| formula | space group | system | functional | remark | result |
|---|---|---|---|---|---|
| Al3 Sc1 | Pm-3m, no. 221 | suspended (111)-oriented film, 1.18 nm in thickness,, number of atomic layers: 5, T: 300 K, transport axis: [1-21] | r2SCAN | not checked against measurements | ballistic-limit G/W 5.17 G₀/nm; Sharvin conductance per unit area 0.339 ×10¹⁵ S/m²; per-area ballistic conductance ratio (G/A)/(G/A)_bulk 0.603; σ/σ_bulk (same constant τ) 0.329 |
| C1 W1 | P-6m2, no. 187 | suspended (0001)-oriented film, 1.28 nm in thickness,, conduction along [1-100] at 300 K, 9 layers of atoms, each face ending in tungsten | PBEsol + non-self-consistent spin-orbit coupling on rescaled r2SCAN geometries | not checked against measurements | ballistic-limit G/W 7.05 G₀/nm; Sharvin conductance per unit area 0.429 ×10¹⁵ S/m²; per-area ballistic conductance ratio (G/A)/(G/A)_bulk 1.44; σ/σ_bulk (same constant τ) 1.46 |
| Pd2 Si1 | P-62m, no. 189 | suspended (10-10)-oriented film, 1.12 nm in thickness,, [0001] transport at 300 K, 14 atomic layers, two Pd-terminated surfaces with an as-cut outer Pd–Si interlayer distance of 0.34 Å | PBEsol on rescaled r2SCAN geometries | not checked against measurements | ballistic-limit G/W 5.02 G₀/nm; Sharvin conductance per unit area 0.349 ×10¹⁵ S/m²; per-area ballistic conductance ratio (G/A)/(G/A)_bulk 0.730; σ/σ_bulk (same constant τ) 0.530 |
| Pt | Fm-3m, no. 225 | suspended (111)-oriented film, 0.23 nm in thickness,, 1-atomic-layer slab, [1-21] transport direction, 300 K | PBEsol + non-self-consistent spin-orbit coupling | not checked against measurements | ballistic electrical conductance per unit width with a rigid -0.2 eV shift of the Fermi level 6.22 G₀/nm; ballistic electrical conductance per unit width with a rigid -0.1 eV shift of the Fermi level 5.03 G₀/nm; ballistic electrical conductance per unit width with a rigid +0.1 eV shift of the Fermi level 6.11 G₀/nm; ballistic electrical conductance per unit width with a rigid +0.2 eV shift of the Fermi level 5.60 G₀/nm |
| Ru | P63/mmc, no. 194 | suspended (10-10)-oriented film, 1.41 nm in thickness,, thickness 12 atomic layers, two Ru-terminated surfaces, each cut 0.78 Å above the underlying layer, T = 300 K, I ∥ [0001] | PBEsol on rescaled r2SCAN geometries | not checked against measurements; functionals differ widely on its moments | ballistic-limit G/W 19.7 G₀/nm; Sharvin conductance per unit area 1.09 ×10¹⁵ S/m²; per-area ballistic conductance ratio (G/A)/(G/A)_bulk 0.645; σ/σ_bulk (same constant τ) 0.362; majority-spin ballistic conductance fraction G_maj/(G_maj + G_min) 54 % |
| Al1 Ru1 | Pm-3m, no. 221 | suspended (100)-oriented film, 1.04 nm in thickness,, 7 atomic planes, Al termination on each side, ordered H adsorption on the top surface at 5.6 atoms nm⁻², [010] transport at 300 K | r2SCAN | not checked against measurements | ballistic electrical conductance per unit width with a rigid -0.2 eV shift of the Fermi level 11.6 G₀/nm; ballistic electrical conductance per unit width with a rigid -0.1 eV shift of the Fermi level 11.7 G₀/nm; ballistic electrical conductance per unit width with a rigid +0.1 eV shift of the Fermi level 8.78 G₀/nm; ballistic electrical conductance per unit width with a rigid +0.2 eV shift of the Fermi level 7.81 G₀/nm |
| W | Im-3m, no. 229 | suspended (110)-oriented film, 0.67 nm in thickness,, 3-atomic-layer slab, ordered F adsorption on the top side at a coverage of 7 × 10¹⁴ atoms/cm², conduction along [001] at 300 K | r2SCAN | not checked against measurements | ballistic electrical conductance per unit width with a rigid -0.2 eV shift of the Fermi level 10.8 G₀/nm; ballistic electrical conductance per unit width with a rigid -0.1 eV shift of the Fermi level 9.00 G₀/nm; ballistic electrical conductance per unit width with a rigid +0.1 eV shift of the Fermi level 8.26 G₀/nm; ballistic electrical conductance per unit width with a rigid +0.2 eV shift of the Fermi level 8.72 G₀/nm |
| Al | Fm-3m | free-standing 0.71 nm thick (110) film, 5 atomic layers, 300 K, current along [001] | PBEsol on rescaled r2SCAN geometries | not checked against measurements | ballistic electrical conductance per unit width with a rigid -0.2 eV shift of the Fermi level 9.06 G₀/nm; ballistic electrical conductance per unit width with a rigid -0.1 eV shift of the Fermi level 8.99 G₀/nm; ballistic electrical conductance per unit width with a rigid +0.1 eV shift of the Fermi level 9.96 G₀/nm; ballistic electrical conductance per unit width with a rigid +0.2 eV shift of the Fermi level 10.5 G₀/nm |